Calculations on few-layer WSe₂ (N = 6) with AbA BcB AbA CaC BcB CaC stacking (stacking notation starts at the bottom, capitals mark anions) with HSE06 on r2SCAN+rVV10 geometries (remark: not checked against measurements) yield a layer 5 contribution to the CBM (layers counted from the bottom) of 36 % and a layer 6 contribution to the CBM (layers counted from the bottom) of 12 %.

Calculations on Bi on Al's site in InAlP2 (P-4m2) with HSE yield an emission linewidth at 300 K for electron capture by the +1 charge state of 0.25 eV.